The (10-3) surface of Ca4Ti5N9 (C2/m) was studied in r2SCAN meta-GGA, where its surface energy equals 1.12 J/m².
The (111) face of ruthenium tetraphosphide (#14) was studied in r2SCAN meta-GGA (remark: may be polar), where its surface energy equals 1.43 J/m².
The (10-1) surface of Li5AgIn4Al2Te12 (C2) was studied in r2SCAN meta-GGA, where its surface energy equals 0.34 J/m².
Within r2SCAN meta-GGA, the (100) face of Th3P4-type titanium(IV) nitride (#220) (remark: may be polar) is found to have a surface energy of 1.50 J/m².
The (0001) surface of Mg(BF4)2 (P-3m1) was studied in r2SCAN meta-GGA, where its surface energy equals 0.10 J/m².
The (210) surface of BaAgTiTaO6 (F-43m) was studied in r2SCAN meta-GGA, where its surface energy equals 1.18 J/m².
The (14-50) surface of ZnTi3O7 (R3) was studied in r2SCAN meta-GGA, where its surface energy equals 1.16 J/m².
Within r2SCAN meta-GGA, the (011) surface of Be2Mn2Al3Rh5Se16 (P2/m) is found to have a surface energy of 0.76 J/m².
The (121) face of Li4Nd3Ge4 (#71) was studied in r2SCAN meta-GGA, where its surface energy equals 1.08 J/m².
The (331) face of CoAl2 (#225) (spin-restricted) was studied in r2SCAN meta-GGA, where its surface energy equals 1.70 J/m².
The (10-10) face of BaBeSi (#194) was studied in r2SCAN meta-GGA, where its surface energy equals 0.64 J/m².
The (100) face of titanium(III) oxyfluoride (#14) was studied in r2SCAN+rVV10, where its surface energy equals 0.93 J/m².
The (01-15) face of TiTaRe2 (#166) was studied in r2SCAN meta-GGA, where its surface energy equals 3.46 J/m².
Within r2SCAN+rVV10, the (001) face of Sr2NbO4 (#139) is found to have a surface energy of 1.01 J/m².
Within r2SCAN meta-GGA, the (120) face of Rb2Ag5Au5 (#47) is found to have a surface energy of 0.68 J/m².
The (011) face of Y2Sc2Te2Se3S2 (#2) was studied in r2SCAN meta-GGA, where its surface energy equals 0.30 J/m².